DFT results

Ga2 Mn1 Ni2 (P-3m1) | r²SCAN | ΔE_f: -0.32 eV per atom
Cs3GdO3 (C2/m) | r2SCAN+rVV10 | ΔE_f: -2.11 eV per atom
C2 Pd1 Ti4 (Cmcm) | r²SCAN | ΔE_f: -0.75 eV per atom
C16H28N10O10Zn (P-1) | r2SCAN+rVV10 | ΔE_f: -0.43 eV per atom
Ge2 Li1 Pd1 Th1 (I-4m2) | r²SCAN | ΔE_f: -0.81 eV per atom
Al8 Au4 Ba1 Si1 (P4mm) | r²SCAN | ΔE_f: -0.51 eV per atom
Bi1 O3 Sb1 (R-3) | r2SCAN+rVV10 | ΔE_f: -1.30 eV per atom
Ag2 Cl6 Mn1 Sn1 (R-3) | r2SCAN+U+rVV10 | ΔE_f: -1.03 eV per atom